Ru substituting for one Ti atom at a depth of 4.7 Å in Si-terminated C54 TiSi2(111), axes a < b < c by r2SCAN+rVV10 on rescaled rev-vdW-DF2 geometries (remark: the same calculation in rev-vdW-DF2 missed its lab check on pure metals; the clean surface is partly reconstructed) → Ru-for-Ti substitution energy vs. solid ruthenium and titanium 0.71 eV
substitutional Br atom in the top layer of Ru(10-10), Br relaxes off the site by BEEF-vdW on rescaled rev-vdW-DF2 geometries (remark: the same calculation in rev-vdW-DF2 missed its lab check on pure metals; metastable, as the impurity lies lower away from the site) → energy to replace one ruthenium atom with bromine, referred to gaseous HBr less half a molecule of H2 and to solid ruthenium -0.75 eV, segregation energy relative to the equivalent site 4.6 Å below the surface (negative if this site is favored) -5.19 eV
Cl in place of one Mo atom 0.7 Å below the Mo(111) surface, Cl relaxes off the site by rev-vdW-DF2 (remark: this method missed its lab check on pure metals) → energy to replace one molybdenum atom with chlorine, referred to gaseous HCl less half a molecule of H2 and to solid molybdenum -0.89 eV, segregation energy relative to the equivalent site 5.2 Å below the surface (negative if this site is favored) -4.75 eV
Zn substituting for one Al atom in the top layer of Al/Ir-terminated IrAl(110) by RPBE on rescaled rev-vdW-DF2 geometries (remark: the same calculation in rev-vdW-DF2 missed its lab check on pure metals) → Zn-for-Al substitution energy vs. solid zinc and aluminum 1.06 eV, segregation energy relative to the equivalent site 4.4 Å below the surface (negative if this site is favored) -0.30 eV
Si-terminated IrSi(011) surface with one Si atom at 1.5 Å depth replaced by Sn, axes b < a < c by BEEF-vdW on rescaled rev-vdW-DF2 geometries (remark: the same calculation in rev-vdW-DF2 missed its lab check on pure metals; metastable, as the impurity lies lower away from the site) → substitution energy E_sub (Sn from solid α-Sn, Si to solid Si) 1.79 eV
Ta_Ru defect 4.3 Å beneath the Al-terminated (100) surface of RuAl by BEEF-vdW on rescaled rev-vdW-DF2 geometries (remark: the same calculation in rev-vdW-DF2 missed its lab check on pure metals) → Ta-for-Ru substitution energy vs. solid tantalum and ruthenium 0.50 eV
Ti in place of one Ir atom in the top plane of the Ir(111) surface by RPBE on rescaled rev-vdW-DF2 geometries (remark: the same calculation in rev-vdW-DF2 missed its lab check on pure metals) → Ti-for-Ir substitution energy vs. solid titanium and iridium -2.30 eV, segregation energy relative to the equivalent site 4.4 Å below the surface (negative if this site is favored) 0.30 eV
B in place of one Si atom 0.7 Å below the Si/Ti-terminated TiSi(210) surface, axes b < c < a by BEEF-vdW on rescaled rev-vdW-DF2 geometries (remark: the same calculation in rev-vdW-DF2 missed its lab check on pure metals) → ΔE for host + BH3(g) → host with B in place of one Si + 3/2 H2(g) + Si(s) 0.12 eV, segregation energy relative to the equivalent site 5.0 Å below the surface (negative if this site is favored) 0.51 eV
Al in place of one Ni atom 2.1 Å below the Al/Ni-terminated NiAl(110) surface by BEEF-vdW on rescaled rev-vdW-DF2 geometries (remark: the same calculation in rev-vdW-DF2 missed its lab check on pure metals) → incorporation energy of Al in place of Ni with respect to crystalline Al and ferromagnetic crystalline Ni 1.27 eV, segregation energy relative to the equivalent site 4.2 Å below the surface (negative if this site is favored) -0.39 eV
substitutional Hf atom in the top layer of Pt(111) by RPBE on rescaled rev-vdW-DF2 geometries (remark: the same calculation in rev-vdW-DF2 missed its lab check on pure metals) → Hf-for-Pt substitution energy vs. solid hafnium and platinum -3.74 eV, segregation energy relative to the equivalent site 4.6 Å below the surface (negative if this site is favored) 0.76 eV
Rh substituting for one Al atom in the outermost atomic layer of Al-terminated θ-CuAl2(001), Rh relaxes off the site by r2SCAN+rVV10 on rescaled rev-vdW-DF2 geometries (remark: the same calculation in rev-vdW-DF2 missed its lab check on pure metals) → Rh-for-Al substitution energy vs. solid rhodium and aluminum -0.85 eV, segregation energy relative to the equivalent site 4.7 Å below the surface (negative if this site is favored) 0.11 eV
Ga in place of one Ni atom 3.8 Å below the Ni-terminated δ-Ni2Si(100) surface, axes b < a < c, Ga relaxes off the site by RPBE on rescaled rev-vdW-DF2 geometries (remark: the same calculation in rev-vdW-DF2 missed its lab check on pure metals; the clean slab may be magnetic; a host atom moved far off its site) → ΔE for host + GaH3(g) → host with Ga replacing one Ni + 3/2 H2(g) + Ni(s, ferromagnetic) 0.15 eV
Ta in place of one Co atom 2.1 Å below the Al/Co-terminated CoAl(110) surface by BEEF-vdW on rescaled rev-vdW-DF2 geometries (remark: the same calculation in rev-vdW-DF2 missed its lab check on pure metals) → incorporation energy of Ta in place of Co with respect to crystalline Ta and ferromagnetic crystalline Co 1.44 eV
Hf_Co defect 3.8 Å beneath the Si-terminated (111) surface of CoSi2, Hf relaxes off the site by RPBE on rescaled rev-vdW-DF2 geometries (remark: the same calculation in rev-vdW-DF2 missed its lab check on pure metals; the thin clean slab is slightly more stable with its upper planes slid; a host atom moved far off its site) → incorporation energy of Hf in place of Co with respect to crystalline Hf and ferromagnetic crystalline Co 1.86 eV
Ga-substituted tetragonal WSi2(112) (Si-terminated, one Si → Ga, site depth 4.4 Å) by RPBE on rescaled rev-vdW-DF2 geometries (remark: the same calculation in rev-vdW-DF2 missed its lab check on pure metals) → ΔE for host + GaH3(g) → host with Ga in place of one Si + 3/2 H2(g) + Si(s) -0.44 eV
Ag on Ti's site in amorphous TiN, mean over sites by PBEsol on r2SCAN geometries (remark: not checked against measurements; a learned potential made the glass) → energy of substitution with Ag and Ti chemical potentials taken from the bulk elements 4.36 eV
As in place of one Rh atom 2.2 Å below the stepped Rh(211) surface by rev-vdW-DF2 (remark: this method missed its lab check on pure metals) → ΔE for host + AsH3(g) → host with As in place of one Rh + 3/2 H2(g) + Rh(s) -1.11 eV, segregation energy relative to the equivalent site 4.5 Å below the surface (negative if this site is favored) -0.36 eV
single As-for-Si substitution 5.0 Å under the mixed Ni–Si termination of NiSi(010), axes b < a < c by rev-vdW-DF2 (remark: this method missed its lab check on pure metals) → ΔE for host + AsH3(g) → host with As in place of one Si + 3/2 H2(g) + Si(s) -0.12 eV
Pt_Mo defect at a depth of 0.1 Å in Mo/Si-terminated tetragonal MoSi2(110) by r2SCAN+rVV10 on rescaled rev-vdW-DF2 geometries (remark: the same calculation in rev-vdW-DF2 missed its lab check on pure metals) → Pt-for-Mo substitution energy vs. solid platinum and molybdenum -1.34 eV, segregation energy relative to the equivalent site 4.6 Å below the surface (negative if this site is favored) -3.46 eV
one silver atom incorporated at the ruthenium lattice site 2.2 Å below the ruthenium/silicon-terminated (110) surface of RuSi with the CsCl-type structure by r2SCAN+rVV10 on rescaled rev-vdW-DF2 geometries (remark: the same calculation in rev-vdW-DF2 missed its lab check on pure metals) → Ag-for-Ru substitution energy vs. solid silver and ruthenium 2.85 eV
single Ag-for-Si substitution 3.0 Å under the mixed Co–Si termination of CoSi(100) by BEEF-vdW on rescaled rev-vdW-DF2 geometries (remark: the same calculation in rev-vdW-DF2 missed its lab check on pure metals; the clean slab may be magnetic) → Ag-for-Si substitution energy vs. solid silver and silicon 3.22 eV
Al-terminated Al3Ta(110) surface with one Al atom at 4.0 Å depth replaced by S by r2SCAN+rVV10 on rescaled rev-vdW-DF2 geometries (remark: the same calculation in rev-vdW-DF2 missed its lab check on pure metals) → energy to replace one aluminum atom with sulfur, using gaseous H2S minus H2 as the source and solid aluminum as the sink 1.64 eV
substitutional Ni atom in the top layer of W(100) by BEEF-vdW on rescaled rev-vdW-DF2 geometries (remark: the same calculation in rev-vdW-DF2 missed its lab check on pure metals) → E_sub (Ni replacing W, vs. solid W and FM solid Ni) -0.76 eV, segregation energy relative to the equivalent site 4.6 Å below the surface (negative if this site is favored) -1.93 eV
Si-terminated NiSi2(111) surface with one Si atom at 3.0 Å depth replaced by Ge by BEEF-vdW on rescaled rev-vdW-DF2 geometries (remark: the same calculation in rev-vdW-DF2 missed its lab check on pure metals) → Ge-for-Si substitution energy vs. solid germanium and silicon 0.47 eV, segregation energy relative to the equivalent site 4.6 Å below the surface (negative if this site is favored) 0.01 eV